First-principles data

La on Al's site in Ta2AlC (space group P63/mmc) was studied in r²SCAN, where its μ(La) equals 0 Bohr magnetons, its relaxation volume equals 15.2 Å3, its nearest La–Ta separation equals 2.93 angstrom and its nearest La–Al separation equals 3.12 angstrom.